First-principles data

Q: What does the study of doping limits (r2SCAN, against HSE06's band edges) give for LaP₅ (lanthanum pentaphosphide) (#11)?
A: The n-type doping limit below the conduction-band bottom is -0.67 eV and the p-type doping limit above the valence-band top is -0.76 eV.

Q: What does r2SCANh give for Ag₁₆Ga₈B₈OS₃₁ (#1)?
A: The formation energy is -0.54 eV/atom.